Calculated properties

[PBEsol on r²SCAN+rVV10 geometries] a free-standing (001) film of 6 cation layers cut from polar orthorhombic (Pca21) Hf0.5Zr0.5O2, polar axis c, Hf and Zr in alternate planes, 1×2 cell, with 2 × (OH⁻ added on the positive face and H⁺ added on the negative face), doped with 1 Ta for Hf and 1 N for O per 53 Å² cell, dopants in the outermost cation layer at the polarization's negative face (remark: the same calculation in r2SCAN+rVV10 missed its lab check): segregation energy relative to the film centre, negative if favourable = -0.994 eV per Ta
[r2SCAN meta-GGA] a-InGaO (In:Ga = 1:5), O atom (bonded to 1 In and 2 Ga; 2.98 Å from the defect) at an O vacancy holding one H (charge +1; as H on metal; the missing O was bonded to 1 In and 2 Ga; nearest metals Ga at 1.6 Å, In at 2.3 Å, Ga at 2.7 Å, Ga at 2.9 Å and Ga at 3.2 Å) (remark: such values missed their lab check; a learned potential made the glass; includes a lasting rearrangement of the glass): ¹⁷O quadrupole coupling C_Q (eQV_zz/h) = 6.46 MHz, asymmetry parameter of the nuclear quadrupole interaction = 0.29
[optB88-vdW//rev-vdW-DF2] Al(iPr-amd)I adsorbed on Al/Cu-terminated η2-CuAl(001) (axes b < c < a), iPr-amd: N,N'-diisopropylacetamidinate (remark: the same calculation in rev-vdW-DF2 missed its lab check): formation energy with Al(s), CH4(g), NH3(g), HI(g) and H2(g) as reference species = 2.19 eV
[r²SCAN on HSE06 geometries] cubic Y2O3 (Ia-3), Ca on Y's site next to interstitial H, charge -1, spin 1/2, on the Y site with 6 O at a mean 2.28 Å, about C1 symmetry, nucleus: Ca with 6 O at 2.36 to 2.38 Å, part of the defect, 4.15 Å from the atom with the most spin (remark: this charge is never the stable one; the isotropic part lacks core polarization): isotropic ⁴³Ca hyperfine coupling a = -2.89 MHz, anisotropic ⁴³Ca hyperfine constant b (A∥ = a + 2b) = -0.54 MHz
[HSE06 hybrid DFT] interstitial O near the interface of HfO2 on GaN(0001), 3.5 Å into the amorphous HfO2 from interface 1, the Ga face, (0001), of GaN against HfO2, bonded to 3 Hf + 1 O at charge 0, bonded to 4 Hf at charge -2 (remark: one site in one model; a metastable level; includes a wider rearrangement of the stack; not converged with the cell's size; this method missed its lab check): thermodynamic charge-state transition energy (-1/-2) measured from the valence band top of amorphous HfO2 = 1.00 eV, (-1/-2) charge transition level below the CBM of amorphous HfO2 = 4.56 eV
[rev-vdW-DF2] elementary step NH3* → NH2* + H* on PF3-covered Ir(111) with 2.9 preadsorbed PF3 per nm², 1.03 nm² surface supercell (remark: not checked against measurements): reaction energy relative to isolated adsorbed species, without coadsorbate interactions = 0.41 eV
[r²SCAN+rVV10 with HSE06 band edges + a hydrogenic model with r²SCAN's band mass] ordered GeSe0.25S0.75 (P-1), K incorporated on the Ge sublattice (KGe), an ordered alloy, on the 2i site with 3 S neighbours at a mean 2.44 Å, with chemical potentials relative to the elements of 0 eV for K and 0 eV for Ge (remark: not checked against measurements): energy of formation for net charge 0 with the electron chemical potential at the VBM = -1.30 eV
[DLPNO-CCSD(T)/CBS//B3LYP-D4 plus ωB97M-V/SMD solvation] aqueous oxidation of the Si-H bond in SiF3-H by H2O2 with HF, stepwise oxidation mechanism, with 3 additional explicit waters, etchant as a preformed complex at 1 M (remark: this method missed its lab check): ΔG of the reactant complex vs. separated reactants (25 °C) = 29.0 kJ/mol, G_rel of the Si–O bond-forming, H-transfer transition state TS1 (25 °C, zero at separated reactants) = 41.8 kJ/mol, G_rel of the intermediate (adduct, 25 °C, separated reactants as reference) = 33.9 kJ/mol, Gibbs free energy of TS2 (H–O bond formation, Si–H and O–O bond cleavage) relative to the separated reactants at 25 °C = 81.5 kJ/mol, product-complex free energy at 25 °C, referenced to the free reactants = -484.5 kJ/mol
[HSE06 hybrid DFT] interstitial O near the interface of amorphous HfO2 on amorphous In3GaZn2O8, 5.1 Å into the amorphous HfO2 from interface 1, bonded to 3 Hf + 1 O at charge +2, bonded to 3 Hf at charge -2 (remark: one site in one model; includes a wider rearrangement of the stack; the defect moves or rebonds away from this site; this method missed its lab check; includes rebonding): configuration coordinate displacement ΔQ for the 0/-2 transition = 12.4 amu^½ Å
[G0W0@ωB97X-D3(BJ)//ωB97X-D3(BJ)] gaseous ZnMe(NCO), name: (isocyanato)(methyl)zinc (remark: not checked against measurements): ionization energy of occupied level 8, counted from the highest, degenerate levels grouped = 17.8 eV, ionization energy of occupied level 9, counted from the highest, degenerate levels grouped = 18.8 eV, ionization energy of occupied level 10, counted from the highest, degenerate levels grouped = 22.6 eV, ionization energy of occupied level 11, counted from the highest, degenerate levels grouped = 28.1 eV, ionization energy of occupied level 12, counted from the highest, degenerate levels grouped = 33.0 eV
[r²SCAN molecular dynamics] bare monoclinic HfO2(-111), one impact of a neutral 50 eV Ar atom, incident at 30° from the normal, on a line that passes 1.97 Å from O 1.0 Å below the top and 0.48 Å from Hf 1.5 Å below the top, slab at 0 K, depths below the host's highest atom, negative above it (remark: one trajectory, not a mean): projectile's kinetic energy 0.8 fs into the simulation = 50.02 eV, projectile's kinetic energy 5 fs into the simulation = 50.03 eV, projectile's kinetic energy 9.2 fs into the simulation = 49.99 eV, projectile's kinetic energy 13.4 fs into the simulation = 49.77 eV, projectile's kinetic energy 17.6 fs into the simulation = 48.92 eV, projectile's kinetic energy 21.9 fs into the simulation = 44.11 eV
[PBEsol on HSE06 geometries] Si3N4/GaN system (polar GaN orientations), N dangling bond (backed by two Si and one Ga) (charge +1; 1.3 Å into the amorphous Si3N4 from the interface at the Ga face (0001) of GaN; nearest its centre are N at 0.0 Å, Si at 1.7 Å and Si at 1.8 Å) in a stack (remark: atoms' shifts narrowly missed their lab check; one small model of the interface; includes a wider rearrangement of the stack): defect-induced initial-state N 1s CLS of a single atom at 3.2 Å from the centre of the defect = 0.62 eV, defect-induced initial-state Ga 2p CLS of a single atom at 3.4 Å from the centre of the defect = 0.14 eV, defect-induced initial-state Si 2p CLS of a single atom at 3.5 Å from the centre of the defect = 0.14 eV, defect-induced initial-state N 1s CLS of a single atom at 3.5 Å from the centre of the defect = 0.43 eV